Simulation summary

| compound | system | functional | remark | ¹⁷O C_Q [MHz] |
|---|---|---|---|---|
| InGaZnO4 (amorphous, quench rate = 270 K/ps) | O atom (bonded to 3 In and 1 Zn at 2.07 to 2.17 Å), pristine, quenched model 5 | r2SCAN with semicore states | such values missed their lab check; a learned potential made the glass | 1.60 |